[HSE06+D3] Sr₂CdI₆ in #162, at 1.5 GPa: calculated band-gap energy = 3.23 eV
[LDA] zinc-blende SiGe in #216, (110)-plane biaxial strain: +2.4%, cell clamped out of plane: calculated band-gap energy = 0.36 eV; vs measured: Si0.5Ge0.5 (alloy, amorphous): optical gap 1.43 eV (film, hydrogenated a-Si,Ge:H, about 50 at.% Ge, magnetron sputtered, Tauc plot)
[HSE06] Cu2ZnSnS4 in I-42m, -1.5% uniaxial strain along [100]: calculated band-gap energy = 1.14 eV
[HSE06+D3(BJ)] SnGe3S2Se6 in Pm: calculated band-gap energy = 0.38 eV
[HSE06] BiCrF6 in R-3 (remark: doubtful: it relaxed to a cell whose proportions differ from the given one's by over 8%): calculated band-gap energy = 5.04 eV
[HISS] TiNiCuSi₂ in #119, in the unit cell of ZrNiCuSi₂: calculated band-gap energy = 0.00 eV
[GGA-PBEsol] Y₃PdAg₂ in #123, in the unit cell of Y₃PdZn₂: calculated band-gap energy = 0.00 eV
[HSE06] WCo₃In₂ in #123: calculated band-gap energy = 0.00 eV
[WC] InGa3AlAs2Sb3 in Cm, at 4.5 GPa: calculated band-gap energy = 0.49 eV
[HSE12s] wurtzite beryllium sulphide: calculated band-gap energy = 4.60 eV; vs measured: BeS (F-43m): band gap 5.5 eV
[HSE06] BeZn₄S₃Te₂ in #160, -2% equibiaxial strain in (101̄0): calculated band-gap energy = 1.34 eV
[vdW-DF-cx+U] CdAgBi in #186, in the unit cell of SrAgBi: calculated band-gap energy = 0.00 eV
[HSE06] TaVW₂ in #44: calculated band-gap energy = 0.00 eV
[HISS] MgCd₂Zn₂S₅ in #44: calculated band-gap energy = 3.33 eV
[WC] Sc₃Ni₂Zn in #123, (100)-plane biaxial strain: +2.4%, cell clamped out of plane: calculated band-gap energy = 0.00 eV
[HSEsol+SOC] ZrPtS₃Te in #156, -1% equibiaxial strain in (0001): calculated band-gap energy = 0.42 eV
[DSH] BaCa₃Se₄ in #123, at 2 GPa: calculated band-gap energy = 3.46 eV
[LDA] Pd₂CuZn₅ in #139: calculated band-gap energy = 0.00 eV
[TM] Zr₄CN₃ in #221: calculated band-gap energy = 0.00 eV
[HSE06] CuCo₂Al₃ in #123, in the unit cell of AgCo₂Al₃: calculated band-gap energy = 0.00 eV
[r²SCAN] RbLiSnCl6 in P312, +1.6% biaxial strain in the (0001) plane: calculated band-gap energy = 3.54 eV
[LDA] AlBN₂ in #7, [001] axis strained uniaxially by +1.5%: calculated band-gap energy = 2.61 eV
[GAM] AgCuAl₂Te₄ in #121: calculated band-gap energy = 0.44 eV
[vdW-DF-cx] TiPtS₂Se₂ in #8: calculated band-gap energy = 0.19 eV